Calculated properties

* HfZrS2Se2, sheet: optB88-vdW (remark: doubtful) electron affinity 5.3 eV
* WSSe, sheet, +3.2% biaxial strain in its plane: PBEsol+SOC (remark: doubtful) electron affinity 3.9 eV
* InSbTe₃, atomically thin sheet: DFT-PBE (remark: doubtful) electron affinity 4.6 eV
* S₆Sn₂Ti, atomically thin sheet: LAK electron affinity 5.8 eV